| formula | space group | theory | in-plane (ab) hole effective mass [mₑ] | hole effective mass along [001] [mₑ] |
|---|---|---|---|---|
| MnIn2SnO6 | R3 | r2SCAN+U | 5.6 | 4.9 |